Formula; Case; Theory; Remark; +2/0 CTL relative to the In0.5Ga0.5As VBM [eV]; +1/0 CTL relative to the In0.5Ga0.5As VBM [eV]
As_Al near the Al2O3/In0.5Ga0.5As(001) heterointerface on the cation-terminated face; 5.8 Å into the amorphous Al2O3 from interface 1, the upper cation-terminated (001) face of In0.5Ga0.5As against Al2O3, at a site bonded to 5 O; HISS; "one site in one model; one charge is only metastable; includes a wider rearrangement of the stack; not converged with the cell's size; the same calculation in HSE06 missed its lab check"; -0.07; -1.32